NH2 adsorbed on Ru(10-15) precovered with 1.8 acac per nm², 1.69 nm² cell, acac: acetylacetonate
functional: rev-vdW-DF2
remark: this method missed its lab check on clean surfaces; the clean surface's cell may differ in width
ΔΔE_ads vs. clean surface (positive = weaker binding): -0.10 eV

NH$_2$(ads) on Mo(110) with an initial acetylacetonate coverage of 1.7 per nm², 1.75 nm² cell, acac: acetylacetonate
functional: r2SCAN+rVV10//rev-vdW-DF2
remark: the same calculation in rev-vdW-DF2 missed its lab check on clean surfaces; the search may have missed a lower arrangement of the layer; the clean surface's cell may differ in width
ΔΔE_ads vs. clean surface (positive = weaker binding): 0.02 eV

H2O adsorbed on Ir(211) precovered with 1.6 (Cp) per nm², 1.82 nm² cell
functional: RPBE//rev-vdW-DF2
remark: the same calculation in rev-vdW-DF2 missed its lab check on clean surfaces; the clean surface's cell may differ in width
ΔΔE_ads vs. clean surface (positive = weaker binding): 0.12 eV

Co(acac)2 adsorbed on Si-terminated CoSi2(111) precovered with 2.7 acac per nm², 1.49 nm² cell, acac: acetylacetonate
functional: r2SCAN+rVV10//rev-vdW-DF2
remark: the same calculation in rev-vdW-DF2 missed its lab check on clean surfaces; an adsorbed state may be short-lived; the search may have missed a lower arrangement of the layer; may be bound too weakly, as this method favours another spin; it binds differently on the clean surface
ΔΔE_ads vs. clean surface (positive = weaker binding): 1.49 eV

Mo(PF3)6 adsorbed on Si-terminated tetragonal MoSi2(112) precovered with 19.4 Mo per nm², 1.65 nm² cell
functional: optB88-vdW//rev-vdW-DF2
remark: the same calculation in rev-vdW-DF2 missed its lab check on clean surfaces; it binds differently on the clean surface
ΔΔE_ads vs. clean surface (positive = weaker binding): -0.27 eV

CH$_3$O adsorbed on Rh(111) precovered with 2.5 Me-amd per nm², 1.57 nm² cell, Me-amd: N,N'-dimethylacetamidinate
functional: RPBE//rev-vdW-DF2
remark: the same calculation in rev-vdW-DF2 missed its lab check on clean surfaces; the clean surface's cell may differ in width
ΔΔE_ads vs. clean surface (positive = weaker binding): 0.33 eV